Computed values

ordered Cd0.5Hg0.5I2 (space group P-4m2, no. 115) was studied in LDA (VWN), where its calculated band gap equals 1.24 eV. beta-GaN was studied in GW (G0W0@LDA), where its calculated band gap equals 2.77 eV. When it is measured, the band gap is 3.28 eV (zinc blende, direct). Within DFT-PBEsol, Ni3AgCuIn (space group P-6m2, no. 187) (external pressure of 5 GPa) is found to have a calculated band gap of 0.00 eV. Within DFT-PBEsol, GeHfO4 (space group F-43m, no. 216) (remark: doubtful) is found to have a calculated band gap of 4.55 eV. Within DFT-HSE06, MoSeTe (space group P-6m2, no. 187) (biaxial ε∥ = +1.5%, (0001) plane) is found to have a calculated band gap of 0.79 eV. wurtzite CuCl (space group P63mc) was studied in GW (G0W0@PBE), where its calculated band gap equals 1.28 eV. When CuCl (F-43m) is measured, the band gap is 3.4 eV (direct). Li2BaSrH6 (space group P4/mmm, no. 123) was studied in PBE0@PBE, where its calculated band gap equals 3.61 eV. hexagonal K2CO3 (+3% strain along [0001], no Poisson relaxation) was studied in HSE06@PBE, where its calculated band gap equals 4.93 eV. LiYCu4 (space group F-43m, no. 216) (uniaxially strained by -0.75% along [110]) was studied in DFT-PBEsol, where its calculated band gap equals 0.00 eV. RuCoNi3Al5 (space group Amm2, no. 38) (uniaxially strained by -1.5% along [010]) was studied in DFT (LDA), where its calculated band gap equals 0.00 eV. Ni6MgAlC2 (space group P4/mmm, no. 123) was studied in DFT (LDA), where its calculated band gap equals 0.00 eV. FeAsCl (space group Pmn2_1, no. 31) (external pressure of 2.5 GPa) was studied in GW (G0W0@PBE), where its calculated band gap equals 0.40 eV.